Simulation summary

GeHf3O8 (I-42m, No. 121), aluminum-for-germanium substitution (Al_{Ge})
functional: HSE
trap level Et − Ev (+/3+): 0.69 eV
trap depth Ec − Et (+/3+): 5.70 eV
trap level Et − Ev (-/+): 0.96 eV
trap depth Ec − Et (-/+): 5.42 eV

ScV0.5P0.5O4 (I4_1/amd, No. 141), randomly mixed alloy
functional: r²SCAN
formation enthalpy: -3.15 eV per atom

Ba2H3I(0001) surface (P-3m1, No. 164), terminated by a half layer of I, with Ba beneath, from the bulk band edges
functional: r²SCAN
ionization energy: 5.30 eV

Ti3Sn (Cmcm), (010) surface, ending in Ti over Sn
functional: r²SCAN
change in distance of the outermost Ti atoms from the slab midplane on relaxation: -0.12 angstrom

B4TbV(010) surface (Pbam, No. 55), terminated by 2 B, with Tb beneath
functional: r²SCAN
surface energy σ: 2.79 J/m²

monoclinic ZrO2 (P21/c), Sc on Zr's site next to Si on Zr's site
functional: r²SCAN
remark: the host may rearrange around Sc_Zr–Si_Zr(+1)
complex binding energy for (Sc_{Zr}–Si_{Zr}) (q = +1) from Sc_{Zr} (q = 0) + Si_{Zr} (q = +1) (> 0 is attractive): 0.32 eV

Ga2SiTe(101) surface (I-42d, No. 122), terminated by a half layer of Ga, with Te beneath
functional: r2SCAN+rVV10
change in distance of the outermost Ga atoms from the slab midplane on relaxation: -0.86 angstrom

bixbyite In2O3, chlorine interstitial (Cl_{i})
functional: r2SCAN with HSE06 band edges
remark: further charges may be stable
no. of unpaired e⁻ (charge +3): 0.00
no. of unpaired e⁻ (charge +1): 0.00
no. of unpaired e⁻ (charge 0): 1
no. of unpaired e⁻ (charge -1): 0.00

Ti3Ni4 (R-3), (10-11) surface, ending in Ni over Ti
functional: r²SCAN
work function φ: 3.75 eV

FeSi3Tm3 (C2/m, No. 12), neutral silicon monovacancy (V_{Si}), under Si-rich conditions, 4i site with fractional coordinates 0.39, 0, 0.92
functional: r²SCAN
formation energy before geometry optimization: 2.77 eV
change in the non-4f part of the net moment: 0.0 Bohr magnetons

In4SSe3(010) surface (Pmn2_1, No. 31), terminated by 2 In, with 2 Se beneath, from the bulk band edges
functional: HSE
electron affinity χ: 3.93 eV

Ta1.5Mo1.5B2 (P4/mbm, No. 127), randomly mixed alloy
functional: r²SCAN
cell volume per atom: 11.9 A^3/atom

Gd5La3O12(101) surface (I2_12_12_1, No. 24), O-terminated, with GdO, La2O2, GdO, O and GdO beneath, from the bulk band edges
functional: r²SCAN
ionization energy: 4.52 eV

Ca11Bi10 (I4/mmm), (101) surface, ending in half a plane of Ca over Ca and, on the other side, ending in half a plane of Ca over 2 Bi
functional: r2SCAN+rVV10
average surface energy: 0.70 J/m²
average isotropic surface stress (positive = tensile): 0.8 N/m

ZB InP, oxygen-for-phosphorus substitution adjacent to a phosphorus monovacancy (O_{P}–V_{P})
functional: r²SCAN
remark: the host may rearrange around O_P–v_P(+2)
metastable trap level Et − Ev (+/2+): 0.44 eV

Li2Ti6O13 (C2/m), Er on Li's site, in the growth that favours it most
functional: r2SCAN with HSE06 band edges
remark: further charges may be stable
formation energy in the +2 charge state with the Fermi level at the valence band maximum: -6.27 eV
formation energy in the +1 charge state with the Fermi level at the valence band maximum: -2.33 eV

CoIn2(001) surface (P-1, No. 2), In-terminated, with CoIn2 beneath
functional: r²SCAN
azimuthally averaged tensile surface stress: 0.5 N/m

rutile O2Ti, silver-for-titanium substitution (Ag_{Ti})
functional: HSE
trap level Et − Ev (0/+): 0.62 eV
trap depth Ec − Et (0/+): 2.78 eV
trap level Et − Ev (-/0): 0.80 eV
trap depth Ec − Et (-/0): 2.61 eV
trap level Et − Ev (2-/-): 1.24 eV
trap depth Ec − Et (2-/-): 2.16 eV

CuDySi(10-10) surface (P6_3/mmc, No. 194), terminated by a half layer of Dy, with CuSi beneath
functional: r²SCAN
change in distance of the outermost Dy atoms from the slab midplane on relaxation: -0.13 angstrom

perovskite CaHfS3, manganese-for-hafnium substitution (Mn_{Hf})
functional: r2SCAN with HSE06 band edges
remark: further charges may be stable
no. of unpaired e⁻ (charge 0): 3
no. of unpaired e⁻ (charge -1): 4
no. of unpaired e⁻ (charge -2): 5

MoO6Sr3(010) surface (P2_1/c, No. 14), O-terminated, with O and SrO beneath
functional: r²SCAN
offset of occupied surface levels above the VB edge: 0.89 eV
azimuthally averaged tensile surface stress: 0.4 N/m

β-Ga2O3, aluminum-for-gallium substitution adjacent to a silicon-for-gallium substitution (Al_{Ga}–Si_{Ga})
functional: r²SCAN
lowest total energy found for defects 4.47 Å apart minus that of the nearest pair in the +1 charge state: 0.00 eV

Sr3Cu2O5 (Immm), (112) surface, ending in SrO over Cu, from the bulk band edges
functional: HSE
ionization energy: 4.16 eV

Bi2O7Ti2 (C2/m, No. 12), vanadium-for-titanium substitution
functional: r2SCAN with HSE06 band edges
zero-phonon line energy E_ZPL for capture of a hole by the defect with charge 0: 2.56 eV
reorganisation energy λ for hole capture by a centre of charge 0: 0.91 eV
average phonon energy for hole capture in charge state 0: 82 meV
HR factor S, lower limit (h⁺ capture, charge state 0): 11.2
classical hole capture barrier (q = 0): 0.75 eV
peak emission energy Eem for hole capture at charge 0 (if radiative): 1.65 eV